- non-defect In-O bond near the interface of a-In₃GaZn₂O₈ covered by a-Al₂O₃, 1.7 Å into the amorphous In3GaZn2O8 from interface 1, total charge 0, reaction: among the atoms of In-O + HF, a step that breaks In-O, Zn-O, O-Al and O-H and forms Ga-F, In-O, In-O and O-H: HISS (remark: one path at one site in one model; not checked against measurements) initial-state energy relative to the isolated neutral site and gas-phase HF 0.44 eV, energy of the final state with respect to the neutral site plus free HF -0.57 eV
- a regular Si-Si bond near the interface of nitrided SiO2 on Si(001), 1.2 Å into the Si from interface 1, total charge 0, reaction: Si-Si + HF → Si-F + H-Si: r²SCAN+rVV10 (remark: one path at one site in one model; not checked against measurements) initial-state energy relative to the isolated neutral site and gas-phase HF -0.56 eV, TS energy referenced to the separated reactants, neutral site and gas-phase HF 0.93 eV, energy of the final state with respect to the neutral site plus free HF -0.82 eV
- normal As–As bond in the vicinity of the In₀.₅Ga₀.₅As(001)/Al₂O₃ interface (In₀.₅Ga₀.₅As with As termination), 1.2 Å into the In0.5Ga0.5As from interface 1, the upper As-terminated (001) face of In0.5Ga0.5As against Al2O3, total charge 0, reaction: among the atoms of As-As + HF, a step that breaks As-As, Al-O and F-H and forms As-As, As-H, Al-F and Al-F: HISS (remark: one path at one site in one model; an end point may not be fully relaxed; not checked against measurements) initial-state energy relative to the isolated neutral site and gas-phase HF -0.08 eV, energy of the final state with respect to the neutral site plus free HF -1.85 eV
- ordinary Zn-O bond in the near-interface region of a-SiO₂ on a-InGaZnO₄, model 2, 0.1 Å into the amorphous SiO2 from interface 1, total charge 0, reaction: Zn-O + HF → Zn-F + H-O: HISS (remark: one path at one site in one model; an end point may not be fully relaxed; may include a change elsewhere in the stack; not checked against measurements) initial-state energy relative to the isolated neutral site and gas-phase HF 0.12 eV, TS energy referenced to the separated reactants, neutral site and gas-phase HF 0.73 eV, energy of the final state with respect to the neutral site plus free HF -0.34 eV
- non-defect In-O bond near the interface of a-InGaZn₄O₇ covered by a-Al₂O₃, 2.0 Å into the amorphous InGaZn4O7 from interface 2, total charge 0, reaction: among the atoms of In-O + HF, a step that breaks In-O, Zn-F, Zn-O, Zn-O, O-H and Al-O and forms In-F, Zn-O, Zn-O, Zn-F, O-Al, Al-O and O-H: HSE06 hybrid DFT (remark: one path at one site in one model; not checked against measurements) initial-state energy relative to the isolated neutral site and gas-phase HF 0.11 eV, energy of the final state with respect to the neutral site plus free HF -0.55 eV
- a regular Si-O bond near the interface of nitrided SiO2 on 4H-SiC(11-20), 0.7 Å into the amorphous SiO2 from interface 1, total charge 0, reaction: Si-O + HF → Si-F + H-O: RPBE (remark: one path at one site in one model; an end point may not be fully relaxed; not checked against measurements) initial-state energy relative to the isolated neutral site and gas-phase HF 0.54 eV, TS energy referenced to the separated reactants, neutral site and gas-phase HF 1.60 eV, energy of the final state with respect to the neutral site plus free HF 1.48 eV
- O vacancy near the interface of amorphous SiO₂ on single-layer MoS₂, 2.5 Å into the amorphous SiO2 from interface 1, total charge 0, reaction: Si-Si + HF → Si-F + H-Si: HISS (remark: one path at one site in one model; not checked against measurements) initial-state energy relative to the isolated neutral site and gas-phase HF -0.25 eV, TS energy referenced to the separated reactants, neutral site and gas-phase HF 0.91 eV, energy of the final state with respect to the neutral site plus free HF -3.10 eV
- non-defect In-O bond near the interface of a-In₃GaZn₂O₈ covered by a-HfO₂, 2.3 Å into the amorphous In3GaZn2O8 from interface 1, total charge 0, reaction: among the atoms of In-O + HF, a step that breaks O-H and forms O-H: r2SCAN meta-GGA (remark: one path at one site in one model; not checked against measurements) initial-state energy relative to the isolated neutral site and gas-phase HF -0.42 eV, energy of the final state with respect to the neutral site plus free HF -0.03 eV
- intact Ge–Ge bond close to the GeO₂/Ge(001) interface, 1.1 Å into the Ge from interface 1, total charge 0, reaction: Ge-Ge + HF → Ge-F + H-Ge: r2SCAN meta-GGA (remark: one path at one site in one model; not checked against measurements) initial-state energy relative to the isolated neutral site and gas-phase HF -0.26 eV, energy of the final state with respect to the neutral site plus free HF 1.00 eV
- regular Si-N bond near the interface of Si2N2O on Si(001), 2.2 Å into the amorphous Si2N2O from interface 1, total charge 0, reaction: Si-N + HF → Si-F + H-N: RPBE (remark: one path at one site in one model; the bonds that change differ from those named; may include a change elsewhere in the stack; not checked against measurements) initial-state energy relative to the isolated neutral site and gas-phase HF 1.48 eV, energy of the final state with respect to the neutral site plus free HF -0.05 eV
- a regular Hf-O bond near the interface of monoclinic HfO2(001) on amorphous SiO2, 0.3 Å into the monoclinic HfO2 from interface 1, total charge 0, reaction: Hf-O + HF → Hf-F + H-O: RPBE (remark: one path at one site in one model; the bonds that change differ from those named; not checked against measurements) initial-state energy relative to the isolated neutral site and gas-phase HF 0.14 eV, TS energy referenced to the separated reactants, neutral site and gas-phase HF 0.44 eV, energy of the final state with respect to the neutral site plus free HF 0.18 eV
- non-defect In-O bond near the interface of a-InGaZn₄O₇ covered by a-HfO₂, 0.7 Å into the amorphous InGaZn4O7 from interface 2, total charge 0, reaction: among the atoms of In-O + HF, a step that breaks Ga-F, Zn-O, Zn-O, Zn-O, O-Hf, Hf-O, Hf-O and O-H and forms Zn-F, Zn-O, Zn-O, O-Hf, O-Hf, Hf-O, Hf-O and O-H: HSE06 hybrid DFT (remark: one path at one site in one model; an end point may not be fully relaxed; may include a change elsewhere in the stack; not checked against measurements) initial-state energy relative to the isolated neutral site and gas-phase HF -0.73 eV, energy of the final state with respect to the neutral site plus free HF -0.58 eV
- regular Si-O bond near the interface of SiO2 on the polar faces of GaN, 1.3 Å into the amorphous SiO2 from interface 1, the Ga face, (0001), of GaN against SiO2, total charge 0, reaction: Si-O + HF → Si-F + H-O: RPBE (remark: one path at one site in one model; not checked against measurements) initial-state energy relative to the isolated neutral site and gas-phase HF -0.20 eV, TS energy referenced to the separated reactants, neutral site and gas-phase HF 1.80 eV, energy of the final state with respect to the neutral site plus free HF -0.39 eV
- regular Si-O bond near the interface of orthorhombic Hf0.5Zr0.5O2(100) on amorphous SiO2, 0.6 Å into the amorphous SiO2 from interface 1, total charge 0, reaction: among the atoms of Si-O + HF, a step that breaks Hf-O, Hf-O, Si-O, Si-F and O-H and forms Hf-O, Hf-O, Si-F, Si-O and O-H: HISS (remark: one path at one site in one model; may include a change elsewhere in the stack; not checked against measurements) initial-state energy relative to the isolated neutral site and gas-phase HF -1.02 eV, energy of the final state with respect to the neutral site plus free HF 1.06 eV